| crystal | symmetry | case | method | remark | specific surface energy [J m⁻²] |
|---|---|---|---|---|---|
| Sr2PdGa3 | P-6m2, No. 187 | (11-20) facet, 4.3 Å film | PET-MAD-S 1.6 (machine-learned potential) | - | 0.91 |
| potassium hydrogen selenite (KHSeO3) | P-1, No. 2 | (001) facet, 11.7 Å film | HSE06 | - | 0.07 |
| Ca2AgGaN | P21/m | (010) surface, 7.2 Å film | BEEF-vdW | doubtful: it includes the strain energy of another functional's geometry | 0.88 |
| Ti4NbGa3 | I4/mcm, No. 140 | (101) facet, 11.2 Å film | PBEsol | - | 2.08 |
| rock-salt americium phosphide | - | (110) facet, 6.0 Å film | HSE06 | doubtful: it includes the strain energy of another functional's geometry | 1.00 |
| Ti2Ni2Al | P4/mbm | (101) surface, 9.6 Å film | PET-OMat-S (machine-learned potential) | - | 2.05 |
| perovskite YGaO3 | Pnma | (100) surface, 8.3 Å film | PBEsol | - | 1.35 |
| 1T-PdSe2 | P-3m1 | (11-20) surface, 5.6 Å film | r2SCAN | - | 0.76 |
| TiV5 | Cmmm, No. 65 | (100) facet, 6.4 Å film | LDA | doubtful: it includes the strain energy of another functional's geometry | 2.72 |
| YCuBC | P4/nmm, No. 129 | (100) facet, 7.1 Å film | LDA | doubtful: it includes the strain energy of another functional's geometry | 2.21 |
| Bi2AsS | R-3m, No. 166 | (11-20) facet, 8.0 Å film | HSE06 | doubtful: it includes the strain energy of another functional's geometry | 0.22 |
| V2MoCr | P4/mmm, No. 123 | (110) facet, 4.2 Å film | HSE06 | doubtful: it includes the strain energy of another functional's geometry | 3.09 |
| ZrMoSi | Pnma, No. 62 | (100) facet, 10.4 Å film | HSE06 | doubtful: it includes the strain energy of another functional's geometry | 3.16 |
| CaPdAgZn | R3m, No. 160 | (11-20) facet, 8.8 Å film | r²SCAN+SOC | - | 0.98 |
| silver orthosilicate (Ag4SiO4) | P4_2/n, No. 86 | (001) facet, 4.6 Å film | vdW-DF3-opt2 | doubtful: it includes the strain energy of another functional's geometry | 0.73 |
| V5Ru2 | C2/m, No. 12 | (100) facet, 9.3 Å film | r²SCAN+SOC | doubtful: it includes the strain energy of another functional's geometry | 3.37 |